Computed values

[DD-RSH-CAM] tetragonal ordered In0.5Al0.5P [P-4m2, No. 115], Sn_In center (remark: this charge state isn't settled): shortest Sn–P bond length, q = -1 = 2.55 Å, distance of the Sn atom from the lattice site, charge -1 = 0.93 Å